At the DFT-LDA level, orthorhombic ordered Mg0.5Zn0.5Se (space group Pmc2_1, no. 26) (1/1 superlattice) shows a mean atomic volume of 23.4 Å³ per atom.

According to MACE-MPA-0 (machine-learned potential), trigonal BaSrMn2O6 (space group P-3m1, no. 164) (2/2 superlattice) (remark: not the ground state) has a mean atomic volume of 13.8 Å³ per atom.